Calculated properties

Formula  Space group  System  Method  out-of-plane strain ε_⊥ for the (10-10) orientation [%]
rhombohedral ZnK4Sb2  #166  -1% biaxial strain in the (10-10) plane  r²SCAN  0.574
rhombohedral HgCdSTe  #160  -2.4% biaxial strain in the (10-10) plane  r²SCAN  2.694
rhombohedral AuNb2C  #166  +0.5% biaxial strain in the (10-10) plane  r²SCAN  -0.435
rhombohedral rhenium diboride  #166  +0.8% biaxial strain in the (10-10) plane  r²SCAN  -0.480